{"compound": "TaWMo2Se8", "system": "sheet", "method": "PBEsol", "energy of mixing from TaMoSe4 and WMoSe4 as such sheets [meV/atom]": 6.514}